| Formula | Symmetry | Case | Functional | Remark | Formation energy [eV/atom] |
|---|---|---|---|---|---|
| CaScZn2Ge2 | No. 164 | - | AM05 | doubtful: it includes the strain energy of another functional's geometry | -0.5 |
| CoNiGeSi3 | No. 160 | - | RPA@r2SCAN | - | -0.2 |
| Sr2CN2F2 | No. 164 | - | RPA@r2SCAN | - | -2.3 |
| Sc3HfCo4 | No. 47 | - | MACE-MPA-0 (machine-learned potential) | - | -0.4 |
| Ti3Fe4Sn | P4/mmm | - | mBEEF | doubtful: it includes the strain energy of another functional's geometry | -0.3 |
| Ru4PtNi | Cm | Cm order with 38% unlike pairs | DFT (PBEsol) | - | 0.1 |
| WZrSTe3 | P3m1 | - | r2SCAN+rVV10 | - | -0.5 |
| NbCu3 | No. 225 | - | r2SCAN meta-GGA | - | 0.1 |
| RbMgCrBr6 | No. 149 | - | HSE06 hybrid DFT | - | -1.5 |
| SnSiO4 | No. 91 | - | PBEsol+D3(BJ) | doubtful: it includes the strain energy of another functional's geometry | -1.8 |
| Ni3N | P6322 | - | DFT (PBEsol) | - | 0.0 |
| RhSn2 | Pnma | - | BEEF-vdW | doubtful: it includes the strain energy of another functional's geometry | -0.3 |